Calculated properties

HSE06 gives Cd substituting for Zn in LaAuZnAs2 in P3m1 (1 in 9) an energy of substitution of 0.01 eV.
PBEsol predicts that Ni_Al in delafossite AlAgO₂ in #166 (1 in 7) has an energy of substitution of 5.84 eV.
r2SCAN predicts that P substituting for Se (site 4 of 4) in a sheet of ZrSn2S2Se4 (1 in 12) has a computed largest spacing between adjacent energy levels near the Fermi level of 0.715 eV and a computed energy of the lowest unoccupied state relative to the highest occupied state of 0.000 eV.
PBEsol gives Co₄HfGe₆(100) in #121 (9.2 Å film) a work function of 4.56 eV.
MACE-MPA-0 (machine-learned potential) predicts that Co_Pd in PbPdTh in #216 (1 in 8) has an energy of substitution of 1.38 eV.
r2SCAN predicts that Fe_Ti in RhTi₂Sr₃O₉ in #164 (1 in 6) (remark: doubtful: the run may have ended in a false, metastable or unconverged electronic or spin state) has an a of 5.507 angstrom, a unit cell dimension c of 6.750 angstrom, a mean distance between the dopant and its 6 nearest neighbours of 1.866 angstrom and a relative variation of the volume per atom of -0.991 %.
SevenNet-0 (machine-learned potential) predicts that Ca_La (next to 8 Ge and 4 Pt) in PtLa₂Ge₃ in #25 (1 in 8) has an energy of substitution of 0.68 eV.
GAM predicts that CdCa₂As₂(110) in #36 (12.4 Å film) (remark: doubtful: it includes the strain energy of another functional's geometry) has a γ_surf of 0.73 J m⁻².